Computed values

Al3CrO6 [P-1] / r²SCAN+U / ρ_calc: 4.31 g/cc / energy above the convex hull of competing phases: 14 meV/atom
Sr(HF₂)F [P4/nmm] / DFT (PBE) / ρ_calc: 3.40 g/cc / energy above the convex hull of competing phases: 11 meV/atom / cohesive energy: 4.49 eV atom⁻¹ [observed: Sr(HF2)F (phase not stated): density 3.999 g/cm³]